Calculated properties

1. trigonal Ni2Al3 (P-3m1, no. 164), vacancy-titanium pair (V_{Ni}–Ti_{i}), in a hole beside the vacant site: DFT (r2SCAN) (remark: not checked against measurements) ΔEf relative to substitutional Ti on the Ni sublattice -0.98 eV, formation energy relative to the most stable Ti site in the extreme Ni-rich limit, where a native defect has zero formation energy 1.53 eV, formation energy relative to the most stable Ti site in the extreme Al-rich limit, where a native defect has zero formation energy 0.54 eV, defect formation energy relative to the lowest-energy Ti site, with chemical potentials halfway between their extremes 1.03 eV